Calculated properties

| compound | space group | method | result |
|---|---|---|---|
| cubic Li₆PdBr₈ | No. 225 | r2SCAN | E_form -1.5 eV atom⁻¹ |
| triclinic ScTi₃S₆ | No. 1 | a learned potential, which relaxed it where DFT didn't | relaxed volume (MLIP only) 18.17 Å³ per atom; energy of formation from structural optimisation using only a machine-learning force field -1.685 eV atom⁻¹; energy above the convex hull after relaxation with a machine-learned potential alone 41 meV per atom |